Computed values

In$_{2}$Ga$_{2}$AsSc$_{3}$N$_{8}$ (#6) by DFT-PBEsol (remark: doubtful: the cell and its end members may not have kept one structure) → energy relative to the composition-weighted average of In$_{2}$Ga$_{3}$Sc$_{3}$N$_{8}$ and In$_{2}$As$_{3}$Sc$_{3}$N$_{8}$ in their Pm forms 35.48 meV per atom
Sc5InN6 (Cmmm), O substituting for N (site 3 of 4), 1 in 12 by DFT-PBE → energy of substitution -2.9 eV
AlGa$_{2}$ScO$_{6}$ (#146), substitutional Sn on the Ga site (site 2 of 2), 1 in 8 by DFT-r2SCAN → computed max. energy gap near E$_{F}$ 3.841 eV, computed highest occupied to lowest unoccupied eigenvalue gap 0.000 eV
ferroelectric NaNO$_{2}$, substitutional S on the N site, 1 in 8 by DFT-PBEsol → total spin moment per cell 1 μ_B, largest single-site spin moment (m$_{max}$) 0.303 μ_B
CrCuS$_{2}$ (#160), substitutional Pd on the Cu site, 1 in 7 by DFT-PBE → total spin moment per cell 20 μ_B, largest single-site spin moment (m$_{max}$) 3.152 μ_B
NbBiLi$_{2}$O$_{6}$ (11-20) surface (#148), 10.5 Å film by DFT-r2SCAN → computed electronic band gap 1.4 eV
TiHf$_{5}$N$_{6}$ (#164) by DFT-PBEsol → near-Fermi-level density of states (DOS, window half-width ≈ 0.4 eV) 0.324 states/eV per atom
In$_{2}$ScN$_{3}$ (1 0 0) surface (#36), 16.0 Å film by DFT (LDA) (remark: doubtful: it includes the strain energy of another functional's geometry) → γ$_{surf}$ 1.6 J/m^2
3R-MoS$_{2}$ (#160), atomically thin sheet, 2 layers by PET-OMat-S+D3(BJ) (machine-learned potential) → cleaving energy 0.5 J/m^2
HfVS4, sheet by DFT-PBE → near-Fermi-level density of states (DOS, window half-width ≈ 0.4 eV) 0.428 states/eV per atom, degree of spin polarisation around E$_{F}$ 84.40 %, largest single-site spin moment (m$_{max}$) 1.016 μ_B
MoNiSi (F-43m), (110) surface, 9.9 Å film by AM05 (remark: doubtful: it includes the strain energy of another functional's geometry) → γ$_{surf}$ 2.1 J/m^2
TiZrHfSe$_{6}$ (#8) by PBE+D3(BJ) (remark: doubtful) → near-Fermi-level density of states (DOS, window half-width ≈ 0.2 eV) 0.171 states/eV per atom
PbS$_{2}$ (#140), substitutional As on the S site, 1 in 16 by PET-OMAD-S (machine-learned potential) → energy of substitution 0.7 eV
TiHfAlCuO$_{6}$ (#146) by DFT-PBE → Debye temperature derived from elastic moduli 474.5 K
Cu$_{3}$Ag$_{2}$Cl$_{4}$Br (#160) by DFT-PBE (remark: without LO-TO splitting) → ω$_{max}$(Γ) 244 cm-1
Sn2GeSeTe2 (P3m1), As substituting for Te (6-fold site), 1 in 8 by DFT-r2SCAN → unit cell dimension a 4.228 Å, c-axis lattice parameter 11.22 Å, avg. dopant–NN distance (6 neighbors) 3.017 Å, ΔV/V (per-atom volumes) -2.798 %